DFT results

* ordered AlP0.375As0.625 (P2): MACE-MPA-0+D3(BJ) (machine-learned potential) wavenumber of the lowest-lying optical phonon at the Brillouin zone centre (negative if imaginary) 91.66 1/cm
* AlAsGa2P2 (P3m1), P = 4 GPa: PBEsol wavenumber of the lowest-lying optical phonon at the Brillouin zone centre (negative if imaginary) 61.34 1/cm
* LaPd2As2 (I4/mmm): r2SCAN wavenumber of the lowest-lying optical phonon at the Brillouin zone centre (negative if imaginary) 35.04 1/cm
* C3Si (P-4m2), (001) in-plane biaxial strain of +1%: RPBE wavenumber of the lowest-lying optical phonon at the Brillouin zone centre (negative if imaginary) 471.9 1/cm, ε_∞ (isotropic average) 7.192
* indium telluride chloride (P63mc): PBE+D3(BJ) wavenumber of the lowest-lying optical phonon at the Brillouin zone centre (negative if imaginary) -28.09 1/cm
* ordered Mg0.25Cd0.25Zn0.5O (Amm2), (001) in-plane biaxial strain of -1.2%: PBE wavenumber of the lowest-lying optical phonon at the Brillouin zone centre (negative if imaginary) 50.25 1/cm
* molybdenum diselenide, 2D sheet, under an in-plane biaxial strain of +0.5%: PBEsol wavenumber of the lowest-lying optical phonon at the Brillouin zone centre (negative if imaginary) 167.3 1/cm
* Al3AsPSb (Cm): PBE wavenumber of the lowest-lying optical phonon at the Brillouin zone centre (negative if imaginary) 77.86 1/cm
* trigonal magnesium antimonide: PW91 wavenumber of the lowest-lying optical phonon at the Brillouin zone centre (negative if imaginary) 71.20 1/cm
* CdPbSTe (P3m1): PET-MAD-S 1.6 (machine-learned potential) wavenumber of the lowest-lying optical phonon at the Brillouin zone centre (negative if imaginary) 12.93 1/cm
* hcp Ni (P63/mmc), -0.8% uniaxial strain along [1-100]: MACE-MPA-0 (machine-learned potential) wavenumber of the lowest-lying optical phonon at the Brillouin zone centre (negative if imaginary) 133.3 1/cm
* tin diselenide, 2D sheet, under an in-plane biaxial strain of +1.2%: SevenNet-l3i5 (machine-learned potential) wavenumber of the lowest-lying optical phonon at the Brillouin zone centre (negative if imaginary) 95.08 1/cm
* α-scandium, P = 3 GPa: PBEsol wavenumber of the lowest-lying optical phonon at the Brillouin zone centre (negative if imaginary) 140.4 1/cm
* Cr2Mn2C (P4/mmm): PET-OMat-S (machine-learned potential) wavenumber of the lowest-lying optical phonon at the Brillouin zone centre (negative if imaginary) 52.05 1/cm
* γ-P3N5 (Imm2), -3.6% uniaxial strain along [001], other dimensions held: PBEsol wavenumber of the lowest-lying optical phonon at the Brillouin zone centre (negative if imaginary) 259.8 1/cm, ε_∞ (isotropic average) 5.494, static refractive index n(0) averaged over directions 2.344
* HfSiO4 (Cmmm): PBE wavenumber of the lowest-lying optical phonon at the Brillouin zone centre (negative if imaginary) 152.1 1/cm, ε_∞ (isotropic average) 4.292, static refractive index n(0) averaged over directions 2.072; vs experimental value: HfSiO4 (phase not stated): electronic permittivity = 3.8